First-principles data

Within LAK on r²SCAN geometries, an O atom (bonded to 3 Ga; 3.11 Å from the defect) at an O vacancy (charge 0; the missing O was bonded to 2 Ga and 2 Zn; nearest metals Zn at 2.1 Å, Ga at 2.2 Å, Ga at 2.2 Å, Zn at 2.3 Å and Ga at 3.5 Å) in amorphous Ga-Zn mixed oxide with a molar Ga-to-Zn ratio of 2:1 (remark: such values missed their lab check; a learned potential made the glass; the sign means little, as η is near 1) is found to have a ¹⁷O C_Q of 3.77 MHz. Within DFT (r2SCAN), an O atom (bonded to 1 In and 3 Ga at 1.86 to 2.55 Å) in amorphous In-Ga-Zn-O (In:Ga:Zn = 1:4:1) (undefected host, quenched structure no. 5) (remark: such values missed their lab check; a learned potential made the glass) is found to have a ¹⁷O C_Q of 3.85 MHz and a quadrupole asymmetry parameter η of 0.47.